Simulation summary

(100) crystal plane of beta-phase ZrF4, as a surface, reaction Zr* + 4 F* + 3 Hacac(g) → Zr vacancy + ZrF(acac)3(g) + 3 HF(g) at a top Zr atom (originally bonded to 6 F), 1.54 nm² cell
functional: RPBE//r2SCAN+rVV10
remark: r2SCAN+rVV10 missed its lab check on which materials etch
overall reaction energy per removed atom: 1.71 eV